First-principles data

Calculations on the gas-phase reaction RuCp(allyl)(CO) + NH3 → RuCp(NH2)(CO) + propene with transition-state theory on PBE0-D3(BJ) (remark: not checked against measurements; the saddle lies below the separated products; the barrier from the reactants' complex may be much higher) yield a log10 of the reaction frequency per molecule (s⁻¹) in 100 Pa of co-reactant at 200 °C of -7.7, a log10 of the reaction frequency per molecule (s⁻¹) in 100 Pa of co-reactant at 300 °C of -5.9 and a log10 of the reaction frequency per molecule (s⁻¹) in 100 Pa of co-reactant at 400 °C of -4.7.

With transition-state theory on PBE0-D3(BJ), we obtain for the gas-phase reaction Ga(NMe2)3 + HF → GaF(NMe2)2 + HNMe2 (remark: not checked against measurements; the reactants first form a complex; the barrier from the reactants' complex may be much higher) a log10 of the reaction frequency per molecule (s⁻¹) in 100 Pa of co-reactant at 400 °C of 6.5.

Calculations on the gas-phase reaction SnI4 + H2O → SnI3(OH) + HI with transition-state theory on CCSD(T)//PBE0-D3(BJ) (remark: not checked against measurements; the barrier from the reactants' complex may be much higher) yield a log10 of the reaction frequency per molecule (s⁻¹) in 100 Pa of co-reactant at 200 °C of -6.9, a log10 of the reaction frequency per molecule (s⁻¹) in 100 Pa of co-reactant at 300 °C of -5.0 and a log10 of the reaction frequency per molecule (s⁻¹) in 100 Pa of co-reactant at 400 °C of -3.7.

Calculations on the gas-phase reaction SiH3Cl + NH3 → SiH3(NH2) + HCl with transition-state theory on PBE0-D3(BJ) (remark: not checked against measurements; the barrier from the reactants' complex may be much higher) yield a log10 of the reaction frequency per molecule (s⁻¹) in 100 Pa of co-reactant at 200 °C of -2.8, a log10 of the reaction frequency per molecule (s⁻¹) in 100 Pa of co-reactant at 300 °C of -1.8 and a log10 of the reaction frequency per molecule (s⁻¹) in 100 Pa of co-reactant at 400 °C of -1.1.

With transition-state theory on CCSD(T)//ωB97M-V, we obtain for the gas-phase reaction NbI5 + NH3 → NbI4(NH2) + HI (remark: not checked against measurements; the barrier from the reactants' complex may be much higher) a log10 of the reaction frequency per molecule (s⁻¹) in 100 Pa of co-reactant at 200 °C of -2.2, a log10 of the reaction frequency per molecule (s⁻¹) in 100 Pa of co-reactant at 300 °C of -1.4 and a log10 of the reaction frequency per molecule (s⁻¹) in 100 Pa of co-reactant at 400 °C of -0.8.

Calculations on the gas-phase reaction Sb(NEtMe)3 + H2O → Sb(NEtMe)2(OH) + HNEtMe with transition-state theory on CCSD(T)//PBE0-D3(BJ) (remark: not checked against measurements; the barrier from the reactants' complex may be much higher) yield a log10 of the reaction frequency per molecule (s⁻¹) in 100 Pa of co-reactant at 200 °C of -1.1, a log10 of the reaction frequency per molecule (s⁻¹) in 100 Pa of co-reactant at 300 °C of -0.5 and a log10 of the reaction frequency per molecule (s⁻¹) in 100 Pa of co-reactant at 400 °C of -0.1.

With transition-state theory on ωB97M(2)//PBE0-D3(BJ), we obtain for the gas-phase reaction OsCp2 + HF → OsCpF + CpH (remark: not checked against measurements; the saddle lies below the separated products; the barrier from the reactants' complex may be much higher) a log10 of the reaction frequency per molecule (s⁻¹) in 100 Pa of co-reactant at 200 °C of -20.4, a log10 of the reaction frequency per molecule (s⁻¹) in 100 Pa of co-reactant at 300 °C of -15.2 and a log10 of the reaction frequency per molecule (s⁻¹) in 100 Pa of co-reactant at 400 °C of -12.1.

With transition-state theory on ωB97M-V//PBE0-D3(BJ), we obtain for the gas-phase reaction Al(tBu)3 + NH3 → Al(tBu)2(NH2) + isobutane (remark: not checked against measurements; the barrier from the reactants' complex may be much higher) a log10 of the reaction frequency per molecule (s⁻¹) in 100 Pa of co-reactant at 200 °C of 1.0, a log10 of the reaction frequency per molecule (s⁻¹) in 100 Pa of co-reactant at 300 °C of 1.3 and a log10 of the reaction frequency per molecule (s⁻¹) in 100 Pa of co-reactant at 400 °C of 1.5.

With transition-state theory on r2SCAN-D4//PBE0-D3(BJ), we obtain for the gas-phase reaction TiMe4 + HF → TiMe3F + CH4 (remark: not checked against measurements; the reactants first form a complex; the barrier from the reactants' complex may be much higher) a log10 of the reaction frequency per molecule (s⁻¹) in 100 Pa of co-reactant at 200 °C of 4.8, a log10 of the reaction frequency per molecule (s⁻¹) in 100 Pa of co-reactant at 300 °C of 4.6 and a log10 of the reaction frequency per molecule (s⁻¹) in 100 Pa of co-reactant at 400 °C of 4.4.

With transition-state theory on PBE0-D3(BJ), we obtain for the gas-phase reaction SiH2(NHtBu)2 + HF → SiH2F(NHtBu) + tBuNH2 (remark: not checked against measurements; the barrier from the reactants' complex may be much higher) a log10 of the reaction frequency per molecule (s⁻¹) in 100 Pa of co-reactant at 200 °C of 2.3, a log10 of the reaction frequency per molecule (s⁻¹) in 100 Pa of co-reactant at 300 °C of 2.2 and a log10 of the reaction frequency per molecule (s⁻¹) in 100 Pa of co-reactant at 400 °C of 2.2.

Calculations on the gas-phase reaction SiH3(NSi2H6) + H2O → SiH3(OH) + disilazane (NSi2H6: disilylamido) with transition-state theory on r2SCAN-D4//PBE0-D3(BJ) (remark: not checked against measurements; the barrier from the reactants' complex may be much higher) yield a log10 of the reaction frequency per molecule (s⁻¹) in 100 Pa of co-reactant at 200 °C of -8.1, a log10 of the reaction frequency per molecule (s⁻¹) in 100 Pa of co-reactant at 300 °C of -6.2 and a log10 of the reaction frequency per molecule (s⁻¹) in 100 Pa of co-reactant at 400 °C of -4.9.

Calculations on the gas-phase reaction CoCp2 + H2 → CoCpH + CpH with transition-state theory on ωB97M-V//PBE0-D3(BJ) (remark: not checked against measurements; a ground state's spin is unsure; the products need a change of spin; oxidative addition wasn't searched) yield a log10 of the reaction frequency per molecule (s⁻¹) in 100 Pa of co-reactant at 200 °C of -12.5, a log10 of the reaction frequency per molecule (s⁻¹) in 100 Pa of co-reactant at 300 °C of -9.6 and a log10 of the reaction frequency per molecule (s⁻¹) in 100 Pa of co-reactant at 400 °C of -7.5.

Calculations on the gas-phase reaction MoF4 + NH3 → MoF3(NH2) + HF with transition-state theory on PBE0-D3(BJ) (remark: not checked against measurements; the saddle lies below the separated products; the barrier from the reactants' complex may be much higher) yield a log10 of the reaction frequency per molecule (s⁻¹) in 100 Pa of co-reactant at 200 °C of 1.5, a log10 of the reaction frequency per molecule (s⁻¹) in 100 Pa of co-reactant at 300 °C of 1.8 and a log10 of the reaction frequency per molecule (s⁻¹) in 100 Pa of co-reactant at 400 °C of 2.1.

Calculations on the gas-phase reaction SiMe2(OMe)2 + H2O → SiMe2(OH)(OMe) + MeOH with transition-state theory on CCSD(T)//PBE0-D3(BJ) (remark: not checked against measurements; the barrier from the reactants' complex may be much higher) yield a log10 of the reaction frequency per molecule (s⁻¹) in 100 Pa of co-reactant at 200 °C of -10.7, a log10 of the reaction frequency per molecule (s⁻¹) in 100 Pa of co-reactant at 300 °C of -8.5 and a log10 of the reaction frequency per molecule (s⁻¹) in 100 Pa of co-reactant at 400 °C of -6.9.

With transition-state theory on PBE0-D3(BJ), we obtain for the gas-phase reaction TaCl5 + HF → TaFCl4 + HCl (remark: not checked against measurements; the reactants first form a complex; the barrier from the reactants' complex may be much higher) a log10 of the reaction frequency per molecule (s⁻¹) in 100 Pa of co-reactant at 200 °C of 3.2, a log10 of the reaction frequency per molecule (s⁻¹) in 100 Pa of co-reactant at 300 °C of 3.2 and a log10 of the reaction frequency per molecule (s⁻¹) in 100 Pa of co-reactant at 400 °C of 3.2.

With transition-state theory on ωB97M-V//PBE0-D3(BJ), we obtain for the gas-phase reaction Si(OMe)4 + NH3 → Si(NH2)(OMe)3 + MeOH (remark: not checked against measurements; the barrier from the reactants' complex may be much higher) a log10 of the reaction frequency per molecule (s⁻¹) in 100 Pa of co-reactant at 200 °C of -11.3, a log10 of the reaction frequency per molecule (s⁻¹) in 100 Pa of co-reactant at 300 °C of -8.9 and a log10 of the reaction frequency per molecule (s⁻¹) in 100 Pa of co-reactant at 400 °C of -7.2.

Calculations on the gas-phase reaction VOCl3 + HF → VOFCl2 + HCl with transition-state theory on CCSD(T)//PBE0-D3(BJ) (remark: not checked against measurements; the barrier from the reactants' complex may be much higher) yield a log10 of the reaction frequency per molecule (s⁻¹) in 100 Pa of co-reactant at 200 °C of -2.8, a log10 of the reaction frequency per molecule (s⁻¹) in 100 Pa of co-reactant at 300 °C of -1.8 and a log10 of the reaction frequency per molecule (s⁻¹) in 100 Pa of co-reactant at 400 °C of -1.0.

With transition-state theory on PBE0-D3(BJ), we obtain for the gas-phase reaction InEt2(hmds) + H2O → InEt2(OH) + SiMe3(NHSiMe3) (hmds: bis(trimethylsilyl)amido) (remark: not checked against measurements; the saddle lies below the separated products; the reactants first form a complex; the barrier from the reactants' complex may be much higher) a log10 of the reaction frequency per molecule (s⁻¹) in 100 Pa of co-reactant at 200 °C of 4.5, a log10 of the reaction frequency per molecule (s⁻¹) in 100 Pa of co-reactant at 300 °C of 4.1 and a log10 of the reaction frequency per molecule (s⁻¹) in 100 Pa of co-reactant at 400 °C of 3.8.

Calculations on the gas-phase reaction Ge2H6 + H2O → GeH2(GeH3)(OH) + H2 with transition-state theory on r2SCAN-D4//PBE0-D3(BJ) (remark: not checked against measurements; the barrier from the reactants' complex may be much higher) yield a log10 of the reaction frequency per molecule (s⁻¹) in 100 Pa of co-reactant at 200 °C of -16.5, a log10 of the reaction frequency per molecule (s⁻¹) in 100 Pa of co-reactant at 300 °C of -13.0 and a log10 of the reaction frequency per molecule (s⁻¹) in 100 Pa of co-reactant at 400 °C of -10.5.

Calculations on the gas-phase reaction Mo(NEtMe)6 + H2O → Mo(NEtMe)5(OH) + HNEtMe with transition-state theory on ωB97M(2)//PBE0-D3(BJ) (remark: not checked against measurements; the barrier from the reactants' complex may be much higher) yield a log10 of the reaction frequency per molecule (s⁻¹) in 100 Pa of co-reactant at 200 °C of -19.9, a log10 of the reaction frequency per molecule (s⁻¹) in 100 Pa of co-reactant at 300 °C of -16.3 and a log10 of the reaction frequency per molecule (s⁻¹) in 100 Pa of co-reactant at 400 °C of -13.7.

With transition-state theory on r2SCAN-D4//PBE0-D3(BJ), we obtain for the gas-phase reaction ZrCp(NMe2)3 + NH3 → Zr(NH2)(NMe2)3 + CpH (remark: not checked against measurements; the barrier from the reactants' complex may be much higher) a log10 of the reaction frequency per molecule (s⁻¹) in 100 Pa of co-reactant at 200 °C of -9.1, a log10 of the reaction frequency per molecule (s⁻¹) in 100 Pa of co-reactant at 300 °C of -7.1 and a log10 of the reaction frequency per molecule (s⁻¹) in 100 Pa of co-reactant at 400 °C of -5.7.

Calculations on the gas-phase reaction SiMe3(NHSiMe3) + HF → SiMe2F(NHSiMe3) + CH4 with transition-state theory on ωB97M(2)//PBE0-D3(BJ) (remark: not checked against measurements; the barrier from the reactants' complex may be much higher) yield a log10 of the reaction frequency per molecule (s⁻¹) in 100 Pa of co-reactant at 200 °C of -12.2, a log10 of the reaction frequency per molecule (s⁻¹) in 100 Pa of co-reactant at 300 °C of -9.7 and a log10 of the reaction frequency per molecule (s⁻¹) in 100 Pa of co-reactant at 400 °C of -8.0.

With transition-state theory on r2SCAN-D4//PBE0-D3(BJ), we obtain for the gas-phase reaction Rh(allyl)(CO)2 + NH3 → Rh(NH2)(CO)2 + propene (remark: not checked against measurements; the saddle lies below the separated products; the barrier from the reactants' complex may be much higher) a log10 of the reaction frequency per molecule (s⁻¹) in 100 Pa of co-reactant at 200 °C of -3.7, a log10 of the reaction frequency per molecule (s⁻¹) in 100 Pa of co-reactant at 300 °C of -2.6 and a log10 of the reaction frequency per molecule (s⁻¹) in 100 Pa of co-reactant at 400 °C of -1.9.

Calculations on the gas-phase reaction SiHCl3 + H2O → SiHCl2(OH) + HCl with transition-state theory on r2SCAN-D4//PBE0-D3(BJ) (remark: not checked against measurements; the barrier from the reactants' complex may be much higher) yield a log10 of the reaction frequency per molecule (s⁻¹) in 100 Pa of co-reactant at 200 °C of -4.4, a log10 of the reaction frequency per molecule (s⁻¹) in 100 Pa of co-reactant at 300 °C of -3.1 and a log10 of the reaction frequency per molecule (s⁻¹) in 100 Pa of co-reactant at 400 °C of -2.2.